Calculated properties

Formula & Symmetry & System & Functional & Remark & Result & expt. \\
\hline
tetragonal CaRbSb(100) surface & #129 & thickness t = 10.7 Å & LDA & - & electron affinity 1.82 eV & - \\
monoclinic PtIr$_{3}$Ge$_{4}$ & #6 & neutral vacant Ir site (Va$_{Ir}$) (site 1 of 3), 32-site supercell, all Δμ = 0 relative to the elemental phases & PBEsol & - & defect formation energy 0.80 eV & - \\
hexagonal Pd$_{3}$Y$_{3}$Si$_{2}$Ge & #189 & - & LDA & - & calculated band gap 0.00 eV & - \\
BaS3 & P21212 & La substituting for Ba (10-fold site), 1 in 8 & HSE06 & - & calculated gap between filled and empty levels 0.000 eV; largest spin moment on one atom 0.074 μB & - \\
tetragonal AlAg$_{7}$ & #123 & - & r2SCAN+rVV10 & doubtful & density of states within about 0.4 eV of the Fermi level 0.282 states/eV per atom & - \\
HfZr2CN2 & I4/mmm & (001) surface, 13.8 Å film & r2SCAN & - & density of states within about 0.2 eV of the Fermi level 0.255 states/eV per atom & - \\
HfZr2S6 & R-3 & sheet, 1 layer & HSE06+D3 & - & calculated band gap 2.04 eV & - \\
zeta-Sn$_{3}$Cu$_{10}$ & #176 & Mn dopant on a Cu site (Mn$_{Cu}$) (site 1 of 4), sublattice concentration 1/20 & HSE06 & - & density of states within about 0.4 eV of the Fermi level 0.171 states/eV per atom; spin polarisation near the Fermi level 0.32 %; net spin moment of the cell 4.48 μB; largest spin moment on one atom 4.431 μB & - \\
monoclinic InLa$_{8}$Mg$_{2}$ & #12 & - & PET-OMat-S (machine-learned potential) & - & energy of formation -0.12 eV per atom & - \\
ZrPd4Zn5 & P4/mmm & (110) surface, 4.3 Å film & r2SCAN & doubtful & density of states within about 0.2 eV of the Fermi level 0.587 states/eV per atom & - \\
monoclinic Al$_{2}$Ga$_{3}$In$_{3}$N$_{8}$ & #6 & neutral vacant N site (Va$_{N}$) (site 2 of 8), 32-site supercell, all Δμ = 0 relative to the elemental phases & r2SCAN & - & defect formation energy 3.47 eV & - \\
orthorhombic In$_{2}$NiCa & #63 & - & MACE-MPA-0 (machine-learned potential) & - & volume 21.9 Å³ per atom & - \\
TaWMo5 & I4mm & neutral Ta-on-Mo antisite (site 5 of 5), 35-atom cell, from the pure elements & HSE06 & doubtful: it includes the strain energy of another functional's geometry & defect formation energy -0.07 eV & - \\
orthorhombic Al$_{2}$InNiIr$_{2}$Ti$_{3}$ & #38 & neutral vacant Ti site (Va$_{Ti}$) (site 2 of 2), cell size N$_{atoms}$ = 27 & HISS & - & density of states within about 0.4 eV of the Fermi level 0.426 states/eV per atom & - \\
monoclinic silicon diselenide & #14 & Nb dopant on a Si site (Nb$_{Si}$) (site 2 of 2), sublattice concentration 1/8 & PBE0 & - & calculated widest gap near the Fermi level 2.311 eV; calculated gap between filled and empty levels 2.311 eV; net spin moment of the cell 1 μB; largest spin moment on one atom 0.767 μB & undoped SiSe2 (phase not stated): band gap 2.4 eV \\
tetragonal Al$_{2}$SiTe(110) surface & #122 & thickness t = 10.5 Å & PET-OMAD-S (machine-learned potential) & - & surface energy 0.71 J/m² & - \\
Y4HfZrO10 & P-1 & Cl substituting for O (site 4 of 5), 1 in 20 & HSE06 & - & calculated widest gap near the Fermi level 5.391 eV; calculated gap between filled and empty levels 0.000 eV & - \\
arsenic telluride & - & neutral vacant As site (Va$_{As}$) in a sheet, cell size N$_{atoms}$ = 35 & HSE06 & - & calculated widest gap near the Fermi level 1.272 eV; calculated gap between filled and empty levels 0.000 eV & - \\
tetragonal Ga$_{2}$NP & #115 & As dopant on a N site (As$_{N}$), sublattice concentration 1/8 & HSE06 & - & calculated widest gap near the Fermi level 1.407 eV; calculated gap between filled and empty levels 1.407 eV & - \\
hexagonal VInSe$_{2}$(11-20) surface & #187 & thickness t = 4.9 Å & HSE06 & doubtful & electron affinity 4.83 eV & - \\
tetragonal Ni$_{2}$PdCo(100) surface & #119 & thickness t = 5.4 Å & r2SCAN & - & net moment 0.99 μB per atom & - \\
tetragonal Cu$_{2}$YSb$_{2}$S$_{2}$O$_{4}$ & #139 & - & HSE06+D3(BJ) & - & density of states within about 0.4 eV of the Fermi level 0.199 states/eV per atom & - \\
CoNi2Zn & I4/mmm & (100) surface, 3.5 Å film & HSE12 & doubtful: the cells may be in different spin or electronic states, so their differences needn't come from the stated change & density of states within about 0.2 eV of the Fermi level 0.205 states/eV per atom; spin polarisation near the Fermi level 23.98 %; largest spin moment on one atom 2.283 μB & - \\
Ga8P7As & Fmm2 & Cd substituting for Ga (site 4 of 4), 1 in 24 & PBEsol & doubtful & substitution energy 1.30 eV & - \\